{"formula": "reaction Ru(C6H6)(chd)* → Ru(cyclo[CH2CHCHCHCHCH])(C6H6)* + H* on Ru(10-15) precovered with 1.2 chd per nm²", "case": "1.69 nm² cell, chd: 1,3-cyclohexadiene", "xc": "rev-vdW-DF2", "remark": "DFT didn't follow the whole path", "breaking C-H bond distance at the TS [Å]": 1.11, "ν_imag of the transition state (magnitude, slab frozen) [cm-1]": 203, "net adsorbate charge at the transition state from Bader analysis [e]": -0.67}
{"formula": "the reaction Ir(CH2CHCHCH2)(Cp)* → Ir(cyclo[CCHCHCHCH])(CH2CHCHCH2)* + H* on Ir(111) precovered with 5.6 CO per nm²", "case": "1.61 nm² cell", "xc": "rev-vdW-DF2", "remark": "the barrier may be too low, as DFT didn't follow the whole path", "breaking C-H bond distance at the TS [Å]": 1.37, "ν_imag of the transition state (magnitude, slab frozen) [cm-1]": 263, "net adsorbate charge at the transition state from Bader analysis [e]": 0.42, "zero-point energy correction to the forward activation energy [eV]": -0.14}